Computed values

Compound, Case, Theory, Remark, Base-10 logarithm of the uptake rate on Pt(111) relative to HfO2 at 150 °C, Base-10 logarithm of the uptake rate on Pt(111) relative to HfO2 at 250 °C, Base-10 logarithm of the uptake rate on Pt(111) relative to HfO2 at 350 °C
bare Pt(111) versus amorphous HfO2 with 6.7 OH per nm², "initial uptake of tetrakis(dimethylamido)hafnium after the inhibitor 3-hexyne (100 Pa; a layer with a one-molecule gap in each cell wherever it stays), precursor at 10 Pa", transition-state theory on rev-vdW-DF2//r2SCAN+rVV10 (no better than guessing on published processes), "this method missed its lab check on sticking probabilities; first steps on ideal surfaces, not a film's selectivity; one patch of a glass that a learned potential made; this approach missed its lab check on selectivity; uptake on Pt(111) is rough", -5.3, -6.2, -6.6